r2SCAN gives La4CaTe4 (No. 87) a shear modulus of 21 GPa and a Young's modulus of 54 GPa.

PBEsol predicts that Hf3AgB4Bi2 (No. 187) has a shear modulus of 31 GPa and a Young's modulus of 85 GPa.

PBEsol predicts that TaGa2Si (Cmmm) has a shear modulus of 62 GPa and a Young's modulus of 164 GPa.

r2SCAN gives CeTe2O6 (No. 60) a shear modulus of 19 GPa and a Young's modulus of 50 GPa.